DFT results

We ran r²SCAN on the 197Au Mössbauer spectrum of Ti3AuN (Cmcm) and found that its QS(Au) is 2.99 mm/s, its zz component of the Au electric-field-gradient tensor in its principal axis system is 27.6 ×10²¹ V/m² and its Au quadrupolar asymmetry parameter ηQ is 0.38.